CoSi (Fm-3m) by WC (remark: doubtful: it includes the strain energy of another functional's geometry) -> energy relative to the P213 structure 732.1 meV/atom